Computed values

formula  case  method  remark  stable charge state at the VBM of GaN [e]  q (EF at GaN CBM) [e]
C on Ga's site with added H near the interface of Al2O3 on GaN(0001)  1.3 Å inside GaN from interface 1, Al₂O₃/GaN on the (0001) Ga face  TASK  one site in one model; shallow levels aren't counted; the passivant doesn't stay bonded at the defect; includes a wider rearrangement of the stack; its depth differs with its charge  2  -2
an N vacancy with added OH near the interface of Si3N4 on the polar faces of GaN  1.4 Å into the GaN from interface 1, the Ga face, (0001), of GaN against Si3N4  TASK  one site in one model; shallow levels aren't counted; the passivant doesn't stay bonded at the defect; includes a wider rearrangement of the stack  2  0.00
an O vacancy with added 2 H near the interface of SiO2 on GaN(1-100)  0.7 Å into the amorphous SiO2 from interface 1  TASK  one site in one model; shallow levels aren't counted; includes a wider rearrangement of the stack  2  0.00
Ga dangling bond (backed by three N) with added SH near the interface of HfO2 on GaN(0001)  0.7 Å inside GaN from interface 1, HfO₂/GaN on the (0001) Ga face  HSE06  one site in one model; shallow levels aren't counted; a lower structure may be missing; the passivant also bonds to other atoms; its depth differs with its charge  2  0.00